Calculated properties

compound & space group & system & functional & result \\
\hline
TiPt$_2$Al & P4/mmm & neutral $\mathrm{Al_{Ti}}$, -1% biaxial strain in the (001) plane, 48-atom supercell & HSE06 & density of states within about 0.4 eV of the Fermi level 0.423 states/eV per atom \\
MnFeCo$_3$Ni$_3$ & C2/m & - & LDA & density of states within about 0.4 eV of the Fermi level 1.363 states/eV per atom; spin polarisation near the Fermi level 4.39 %; largest spin moment on one atom 2.533 μB \\
CaHf$_3$N$_4$ & P6$_3$/mmc & neutral $\mathrm{V_{Ca}}$, supercell size: 48 atoms & MS-B86bl & density of states within about 0.4 eV of the Fermi level 0.204 states/eV per atom \\
HfIrCu$_4$ & F-43m & - & PBEsol & density of states within about 0.4 eV of the Fermi level 0.610 states/eV per atom \\
Zr$_2$Sn & P6$_3$/mmc & $\mathrm{Hf_{Zr}}$ (11-fold site), substituted fraction x = 1/24 & r2SCAN & density of states within about 0.4 eV of the Fermi level 0.559 states/eV per atom \\
Mg$_5$Sn$_2$ & C2/c & neutral $\mathrm{V_{Mg}}$ (11-fold site), supercell size: 28 atoms & PBEsol & density of states within about 0.4 eV of the Fermi level 0.354 states/eV per atom \\
Ti$_4$InC$_2$P & P-6m2 & $\mathrm{Ta_{Ti}}$ (site 2 of 2), substituted fraction x = 1/16 & r2SCAN+D3(BJ)-ATM & density of states within about 0.4 eV of the Fermi level 0.418 states/eV per atom \\
Ta$_5$NbC$_6$ & P-3m1 & neutral $\mathrm{Ta_{Nb}}$, supercell size: 48 atoms & HSE06 & density of states within about 0.4 eV of the Fermi level 0.242 states/eV per atom \\
PdSe & P4$_2$/m & $\mathrm{Hf_{Pd}}$ (site 1 of 3), substituted fraction x = 1/16 & AM05 & density of states within about 0.4 eV of the Fermi level 0.244 states/eV per atom \\
Mg4Ag3Sn & R-3m & neutral Mg-on-Sn antisite, 32-atom cell & HSE06 & density of states within about 0.4 eV of the Fermi level 0.247 states/eV per atom \\
Ti5Te4 & I4/m & Li substituting for Ti (7-fold site), 1 in 15 & PBEsol & density of states within about 0.4 eV of the Fermi level 0.865 states/eV per atom \\
Hf$_4$Zr$_3$N$_8$ & C2/m & $\mathrm{Sc_{Zr}}$ (site 2 of 2), substituted fraction x = 1/6 & HSE06 & density of states within about 0.4 eV of the Fermi level 0.163 states/eV per atom \\